Simulation summary

Q: What does HSE06 give for N_i in monoclinic Ga2O3 (in its lowest form at each charge) (remark: not checked against measurements)?
A: The Ω_rel for q = +1 with EF at the valence-band maximum is 11.5 Å3 and the relaxation volume for q = +1, EF at the CBM is 18.9 Å3.